Calculated properties

formula, space group, functional, result
BaNiRh2, R3m, r2SCAN, elastic constant (C11) 210 GPa; elastic constant (C12) 94.7 GPa; elastic constant (C13) 16.4 GPa; elastic constant (C33) 128 GPa; elastic constant (C44) 9.3 GPa; elastic constant (C14) 6.8 GPa
Al2Ga2Mg3, #71, r2SCAN, elastic constant (C11) 79.2 GPa; elastic constant (C12) 44.6 GPa; elastic constant (C13) 35.9 GPa; elastic constant (C22) 92.0 GPa; elastic constant (C23) 50.3 GPa; elastic constant (C33) 108 GPa
Ir2ZnAl, P4/mmm, r2SCAN, elastic constant (C11) 391 GPa; elastic constant (C12) 170 GPa; elastic constant (C13) 174 GPa; elastic constant (C33) 369 GPa; elastic constant (C44) 139 GPa; elastic constant (C66) 135 GPa
AsP3S4Y8, #166, r2SCAN, elastic constant (C11) 170 GPa; elastic constant (C12) 45.4 GPa; elastic constant (C13) 60.0 GPa; elastic constant (C33) 147 GPa; elastic constant (C44) 77.4 GPa; elastic constant (C14) -21.7 GPa
CrO8P2Sb, #11, r²SCAN+U, elastic constant (C11) 105 GPa; elastic constant (C12) 20.8 GPa; elastic constant (C13) 59.3 GPa; elastic constant (C22) 103 GPa; elastic constant (C23) 22.3 GPa; elastic constant (C33) 169 GPa
As2Ba2O8Pd, #12, r2SCAN, elastic constant (C44) 11.6 GPa; elastic constant (C55) 21.7 GPa; elastic constant (C66) 17.6 GPa; elastic constant (C15) 2.1 GPa; elastic constant (C25) 5.6 GPa; elastic constant (C35) -4.7 GPa
BiGa2In6, #12, r2SCAN, elastic constant (C46) 2.1 GPa
GaLa4Rh2, #9, r2SCAN, elastic constant (C44) 16.7 GPa; elastic constant (C55) 20.7 GPa; elastic constant (C66) 16.8 GPa; elastic constant (C15) -2.4 GPa; elastic constant (C25) 2.0 GPa; elastic constant (C35) 2.5 GPa
H3O8RbS2, #14, r2SCAN, elastic constant (C44) 5.4 GPa; elastic constant (C55) 6.2 GPa; elastic constant (C66) 9.1 GPa; elastic constant (C15) -2.0 GPa; elastic constant (C25) -1.5 GPa; elastic constant (C35) 0.1 GPa
PdRhTeO6, P-31c, r2SCAN, elastic constant (C11) 305 GPa; elastic constant (C12) 143 GPa; elastic constant (C13) 97.7 GPa; elastic constant (C33) 172 GPa; elastic constant (C44) 37.1 GPa; elastic constant (C15) -22.5 GPa
C18H36La2O18S6, #2, r²SCAN+rVV10, elastic constant (C45) -2.1 GPa; elastic constant (C46) -1.0 GPa; elastic constant (C56) -1.0 GPa
BaO5Y2Zn, #62, r2SCAN, elastic constant (C11) 246 GPa; elastic constant (C12) 71.5 GPa; elastic constant (C13) 100 GPa; elastic constant (C22) 301 GPa; elastic constant (C23) 70.1 GPa; elastic constant (C33) 216 GPa
AsMnPd4Pt, #123, r2SCAN, elastic constant (C11) 235 GPa; elastic constant (C12) 143 GPa; elastic constant (C13) 132 GPa; elastic constant (C33) 243 GPa; elastic constant (C44) 73.1 GPa; elastic constant (C66) 84.1 GPa
La2PtSi2, #12, r2SCAN, elastic constant (C11) 131 GPa; elastic constant (C12) 52.6 GPa; elastic constant (C13) 57.9 GPa; elastic constant (C22) 149 GPa; elastic constant (C23) 53.7 GPa; elastic constant (C33) 132 GPa
As2NRu2Sr2, #12, r2SCAN, elastic constant (C46) 4.2 GPa
alpha-Cl2Mg, #166, r²SCAN+rVV10, elastic constant (C11) 77.2 GPa; elastic constant (C12) 19.3 GPa; elastic constant (C13) 7.9 GPa; elastic constant (C33) 25.2 GPa; elastic constant (C44) 5.9 GPa; elastic constant (C14) -1.7 GPa
CaFe4La3O12, #6, r²SCAN+U, elastic constant (C11) 295 GPa; elastic constant (C12) 142 GPa; elastic constant (C13) 118 GPa; elastic constant (C22) 261 GPa; elastic constant (C23) 118 GPa; elastic constant (C33) 255 GPa
Ca4N4Ta, #2, r2SCAN, elastic constant (C44) 29.5 GPa; elastic constant (C55) 44.1 GPa; elastic constant (C66) 47.4 GPa; elastic constant (C14) -5.7 GPa; elastic constant (C15) 6.4 GPa; elastic constant (C16) -10.6 GPa
As4CdMgSn2, #82, r²SCAN+rVV10, elastic constant (C16) 0.6 GPa
InMg12Sn3, #123, r2SCAN, elastic constant (C11) 87.7 GPa; elastic constant (C12) 28.1 GPa; elastic constant (C13) 26.4 GPa; elastic constant (C33) 89.4 GPa; elastic constant (C44) 23.9 GPa; elastic constant (C66) 25.1 GPa
AlRu2Y2, #15, r2SCAN, elastic constant (C11) 167 GPa; elastic constant (C12) 84.1 GPa; elastic constant (C13) 99.6 GPa; elastic constant (C22) 145 GPa; elastic constant (C23) 76.5 GPa; elastic constant (C33) 153 GPa
CuMn2InSe4, I-42m, r²SCAN+rVV10, elastic constant (C11) 72.6 GPa; elastic constant (C12) 51.2 GPa; elastic constant (C13) 52.0 GPa; elastic constant (C33) 75.0 GPa; elastic constant (C44) 24.8 GPa; elastic constant (C66) 25.4 GPa
CoPtRh6, #12, r2SCAN, elastic constant (C11) 432 GPa; elastic constant (C12) 192 GPa; elastic constant (C13) 158 GPa; elastic constant (C22) 372 GPa; elastic constant (C23) 208 GPa; elastic constant (C33) 437 GPa
C28H24CoN4O10, #2, r²SCAN+rVV10, elastic constant (C24) -3.4 GPa; elastic constant (C25) 0.2 GPa; elastic constant (C26) 6.6 GPa; elastic constant (C34) -5.2 GPa; elastic constant (C35) -21.3 GPa; elastic constant (C36) 4.4 GPa
FPtTe2, #12, r²SCAN+rVV10, elastic constant (C11) 44.3 GPa; elastic constant (C12) 31.1 GPa; elastic constant (C13) 12.9 GPa; elastic constant (C22) 148 GPa; elastic constant (C23) 30.7 GPa; elastic constant (C33) 84.5 GPa
B11 TiAg, P4/nmm, r2SCAN, elastic constant (C11) 201 GPa; elastic constant (C12) 52.1 GPa; elastic constant (C13) 92.2 GPa; elastic constant (C33) 156 GPa; elastic constant (C44) 61.8 GPa; elastic constant (C66) 24.7 GPa
Ag3In2O12P3, #15, r2SCAN, elastic constant (C46) -3.0 GPa
PdPtTe4, #10, r²SCAN+rVV10, elastic constant (C44) 45.3 GPa; elastic constant (C55) 29.4 GPa; elastic constant (C66) 30.2 GPa; elastic constant (C15) 1.0 GPa; elastic constant (C25) -15.3 GPa; elastic constant (C35) 18.4 GPa
GaPt5Ti6, #12, r2SCAN, elastic constant (C11) 339 GPa; elastic constant (C12) 105 GPa; elastic constant (C13) 126 GPa; elastic constant (C22) 340 GPa; elastic constant (C23) 127 GPa; elastic constant (C33) 335 GPa
Se3Zr2, #11, r2SCAN, elastic constant (C46) 11.5 GPa
C18H12Dy2O14, #2, r²SCAN+rVV10, elastic constant (C11) 54.3 GPa; elastic constant (C12) 28.9 GPa; elastic constant (C13) 31.5 GPa; elastic constant (C22) 61.7 GPa; elastic constant (C23) 31.2 GPa; elastic constant (C33) 97.1 GPa
ZnB2O4, C2/c, r2SCAN, elastic constant (C44) 137 GPa; elastic constant (C55) 74.8 GPa; elastic constant (C66) 39.7 GPa; elastic constant (C15) -25.8 GPa; elastic constant (C25) -64.5 GPa; elastic constant (C35) -66.6 GPa